DFT results

[revPBE] CoPtPd2Si4 [Pm, #6], -0.75% uniaxial strain along [001]: density of states within about 0.2 eV of the Fermi energy = 0.266 states/eV per atom
[GFN1-xTB (tight binding)] Al3PAs2 [P3m1, #156], +2.4% biaxial strain in the (0001) plane: energy difference ΔE with respect to the unstrained lattice = 10.14 meV/atom, avg. in-plane stress (+ = tension) = 3.002 GPa
[PBE] GeSi5N8 [R-3m, #166]: elastic stiffness constant C33 = 684.4 GPa, elastic stiffness constant C44 = 206.2 GPa
[WC] In5AsSb4 [R3m]: volume per atom = 34 Å3/atom
[PBEsol] BaLa2ZrO6 [P21/c], -2% uniaxial strain along [010]: distance from oxygen to the furthest atom in its first coordination sphere = 2.549 Å, mean transverse normal strain = 0.986 %
[PBEsol] B19 WIr [Pmma, #51]: formation enthalpy = -0.3 eV/atom
[SCAN] CrVBi2 [P-3m1, #164]: net magnetization = 1.3 Bohr magnetons per atom
[PBE] Mn3Co2O5 [R-3m]: net magnetization = 1.9 Bohr magnetons per atom
[PBE+U] Sr4V3RuO12 [Im-3m]: maximum atom-resolved spin moment = 1.130 μB
[PET-OMat-S (machine-learned potential)] ZnGeTe2 [P4/mmm]: Hill shear modulus = 26.54 GPa, Hill-averaged Young's modulus = 66.66 GPa, elastic stiffness constant C11 = 75.51 GPa, elastic stiffness constant C12 = 33.38 GPa, elastic stiffness constant C13 = 25.06 GPa, elastic stiffness constant C33 = 92.10 GPa
[optB88-vdW] ReVS3Te [Pmn21, #31]: volume per atom = 20 Å3/atom
[SevenNet-l3i5 (machine-learned potential)] GeSi5C5Sn [P3m1, #156]: elastic stiffness constant C44 = 62.97 GPa, ν (Hill average) = 0.299, hardness (Vickers, empirical estimate) = 11.40 GPa, polycrystalline longitudinal sound velocity = 7.879 km/s, transverse sound velocity vt of the polycrystalline aggregate = 4.219 km/s, θD from elastic constants = 600.0 K
[PET-OMat-S (machine-learned potential)] GdFe2Ge2 [I4/mmm, #139]: Hill shear modulus = 52.20 GPa, Hill-averaged Young's modulus = 134.4 GPa, elastic stiffness constant C11 = 184.7 GPa, elastic stiffness constant C12 = 57.41 GPa, elastic stiffness constant C13 = 86.45 GPa, elastic stiffness constant C33 = 123.9 GPa
[MACE-MPA-0 (machine-learned potential)] zinc-blende ZnS [F-43m]: Hill shear modulus = 31.00 GPa, Hill-averaged Young's modulus = 81.16 GPa, ΔE (vs. R3m phase) = -4.00 meV/atom; vs expt.: shear modulus = 33 GPa (cubic, 293 K, polycrystal average from single-crystal data), Young's modulus = 75 GPa (zincblende)
[r2SCAN] W2MoReS8 [P-6m2], +1.5% shear strain between [1-100] and [0001]: net magnetization = 0.1 Bohr magnetons per atom
[PET-OMat-S (machine-learned potential)] ZrSn2PtSe8 [C2/m, #12]: volume per atom = 27 Å3/atom